According to DD-RSH-CAM, the V_O defect in BST50 (I4mm) (site multiplicity 4, Wyckoff letter b, coordinates 0, 0.5, 0.01) (remark: further charges may be stable; By its imaginary polar vibration the perfect crystal would distort at 0 K, and these numbers are for the undistorted form) has a spectral width of the emission at room temperature (h⁺ capture, initial q = +1) of 0.75 eV.
According to r²SCAN with HSE06 band edges, Zr on La's site in La4Si2O7S3 (I41/amd) (site 16h at 0 0.01 0.34) has a spectral width of the emission at room temperature (h⁺ capture, initial q = 0) of 0.56 eV.
According to r²SCAN with HSE06 band edges, the Mn_Si defect in silicon oxide phosphate (R3̄) (on the 6c site with fractional coordinates (0, 0, 0.43)) (remark: further charges may be stable) has a spectral width of the emission at room temperature (h⁺ capture, initial q = -2) of 0.86 eV.
At the r²SCAN with HSE06 band edges level, the Cl_S defect in BaPd₂S₄ (P2₁/m) (site multiplicity 2, Wyckoff letter e, coordinates 0.8 0.25 0.51) shows a full width at half maximum of the emission band at room temperature for electron capture at charge +1 of 0.37 eV.
According to DFT-HSE06, the Au_Sn defect in rutile stannic oxide (remark: further charges may be stable) has a spectral width of the emission at room temperature (h⁺ capture, initial q = 0) of 0.68 eV.
According to r²SCAN with HSE06 band edges, the V_Sr defect in Sr₂Sc₂(B₂O₅)(BO₃)₂ (P1̄) (remark: further charges may be stable) has a full width at half maximum of the emission band at room temperature for electron capture at charge -1 of 0.88 eV.
At the r²SCAN with HSE06 band edges level, the Al_Ti defect in TiGeO₄ (P2₁/c) (remark: further charges may be stable) shows a full width at half maximum of the emission band at room temperature for electron capture at charge 0 of 0.64 eV.
At the r²SCAN with HSE06 band edges level, Hf vacancy in cotunnite HfO2 (Pnma) shows a full width at half maximum of the emission band at room temperature for electron capture at charge -3 of 0.63 eV.